Q: What does PBEsol give for Gd2Mn2O7 (C2/m) (-2.4% uniaxial strain along [100])?
A: The distance from gadolinium to the furthest atom in its first coordination sphere is 2.312 Å and the strain averaged over the two transverse directions is 1.254 %.

Task: estimate the PBEsol result for Co2Gd2B3C (P1) (3 GPa).
Answer: distance from gadolinium to the furthest atom in its first coordination sphere 3.090 Å and change in cell volume -1.901 %

Q: What does PBEsol give for gadolinium cobalt lead silicide (GdCoPbSi2) (Aem2) (10 GPa)?
A: The distance from gadolinium to the furthest atom in its first coordination sphere is 3.353 Å and the change in cell volume is -8.112 %.

Q: What does PBEsol give for GdNbO4 (C2/c) (-2% uniaxial strain along [010])?
A: The distance from gadolinium to the furthest atom in its first coordination sphere is 2.416 Å and the strain averaged over the two transverse directions is 0.459 %.